Within DFT (r2SCAN), an interstitial He atom in Zr$_{2}$Hf$_{5}$N$_{2}$ (C2/m) is found to have a He binding energy (one added atom) of -2.36 eV, a ΔV on adding one He atom of 6.5 Å3 and a change in total magnetic moment of the cell on adding one He atom of 0.00 Bohr magnetons.
VSc$_{3}$O (P4/mmm) was studied in DFT (r2SCAN), where its maximum magnetic moment on an individual atom equals 2.99 Bohr magnetons, its saturation magnetization equals 0.00 T, its magnitude of the spin polarization at the Fermi level equals 0.00 % and its energy of the lowest non-ferromagnetic order relative to the ferromagnetic state equals -189 meV per magnetic atom.